| formula | system | functional | remark | ¹⁷O quadrupole coupling C_Q (eQV_zz/h) [MHz] |
|---|---|---|---|---|
| InGaZnO4 in a low-density amorphous state at 5.24 g/cm³ | O atom (bonded to 2 In and 2 Zn; 2.63 Å from the defect) at interstitial H (charge +1; as a hydroxyl; nearest metals Zn at 2.4 Å, Zn at 2.4 Å, In at 2.7 Å, In at 2.7 Å and In at 2.7 Å) | HSE06 on r2SCAN geometries | such values missed their lab check; a learned potential made the glass | -1.26 |